Simulation summary

r²SCAN predicts that ClNTh (space group P4/nmm, No. 129) has a formation energy of -2.45 eV per atom. r²SCAN predicts that Ag$_4$S$_4$Ti (space group I$\bar{4}$2m, No. 121) (remark: doubtful: it includes the strain energy of another functional's geometry) has a formation energy of -0.57 eV per atom. rev-vdW-DF2 gives MoSSe$_2$TeTi (space group Pm, No. 6) (2/2 superlattice) a formation energy of -0.81 eV per atom. PET-MAD-S 1.6 (machine-learned potential) gives TaNbCN (space group P321) (1 + 1 superlattice) a formation energy of -0.83 eV per atom. When CaAl2 (Fd-3m) is measured, the formation enthalpy is -100 kJ/mol. GGA-PBEsol gives C15 CaAl2 (space group Fd-3m) a formation energy of -0.34 eV per atom. GGA-PBEsol predicts that CoCu$_2$NiTi$_4$ (space group P4mm, No. 99) (1/1 superlattice) (remark: doubtful: it includes the strain energy of another functional's geometry) has a formation energy of -0.16 eV per atom. GGA-PBE gives Ge$_4$LaY (space group P6/mmm, No. 191) (2/2 superlattice) (remark: doubtful: it includes the strain energy of another functional's geometry) a formation energy of -0.58 eV per atom. PET-OMAD-S (machine-learned potential) predicts that CGePb$_4$Sn$_2$ (space group P$\bar{4}$m2, No. 115) (1/1 superlattice) has a formation energy of 0.66 eV per atom. PET-MAD-S 1.6 (machine-learned potential) gives an atomically thin sheet of Ge$_2$SbScSe$_5$ (remark: doubtful: it includes the strain energy of another functional's geometry) a formation energy of -0.65 eV per atom. Experimentally, In2O3 (cubic, Ia-3) has a formation enthalpy of -925.79 kJ/mol (298.15 K). GGA-PBE gives In$_2$O$_3$ (space group P$\bar{3}$m1, No. 164) (remark: doubtful: it includes the strain energy of another functional's geometry) a formation energy of -1.39 eV per atom. PET-OMat-S (machine-learned potential) predicts that CoCu$_2$Pt (space group P4mm, No. 99) has a formation energy of -0.01 eV per atom. GGA-PBEsol gives Co$_2$SSe (space group P$\bar{6}$m2, No. 187) a formation energy of -0.28 eV per atom. GGA-PBE predicts that GeSiTaW (space group Pmm2, No. 25) (2/2 superlattice) has a formation energy of -0.06 eV per atom. GGA-PBEsol predicts that AlIn$_3$NPSb$_2$ (space group Pmm2, No. 25) (2/2 superlattice) has a formation energy of 0.04 eV per atom. rev-vdW-DF2 gives MoTeSe (space group P63mc) a formation energy of -0.43 eV per atom. PET-OMat-S (machine-learned potential) predicts that AlAs$_3$GaIn (space group Pc, No. 7) (2/2 superlattice) has a formation energy of -0.33 eV per atom. SevenNet-l3i5 (machine-learned potential) predicts that AlPSZn (space group R3m, No. 160) has a formation energy of -0.74 eV per atom. GGA-PBEsol gives HgMgTe$_3$Zn (space group Imm2, No. 44) a formation energy of -0.43 eV per atom. GGA-PBE gives Sc2CdHgIn2C4 (space group P-4m2) (2 + 2 superlattice) a formation energy of 0.81 eV per atom. RPBE gives Cd3STeSe (space group Pmm2) (1 + 1 superlattice) (remark: doubtful: it includes the strain energy of another functional's geometry) a formation energy of -0.53 eV per atom. PET-OMAD-S (machine-learned potential) gives K2Cd2PSb (space group P3m1) a formation energy of -0.25 eV per atom. MS2 predicts that GeSiZr (space group Fdd2, No. 43) (remark: doubtful: it includes the strain energy of another functional's geometry) has a formation energy of -0.54 eV per atom. SevenNet-0 (machine-learned potential) gives Mg2STe (space group R3m) a formation energy of -1.10 eV per atom. MACE-MPA-0 (machine-learned potential) predicts that NiAgCu2Al2 (space group P4mm) (2 + 2 superlattice) has a formation energy of -0.23 eV per atom.